Computed values

HSE06-D3(BJ)//r²SCAN+rVV10 run on clean strained Si(001)-(2×1), ε∥ = +3.0%, reaction 2 P (top layer) → P2(g) + a dimer vacancy (desorption of a group V dimer) at the two atoms of one dimer (bare P and bare P), 2.51 nm² cell (remark: not checked against measurements) finished: reaction energy with products at infinite separation = 5.28 eV